Computed values

Within r²SCAN+rVV10, the etch step *TiF2 + HF(g) → *TiF2-F + H (on 1 O) (HF splitting its H-F bond; once the site has reacted with 2 HF) on bare anatase TiO2(101) surface (1.16 nm² supercell) (remark: not checked against measurements; other bonds change too) is found to have a reaction energy of the same dissociation from separated reactants to the lowest-energy product found (bonding may differ from the equation) of -1.23 eV.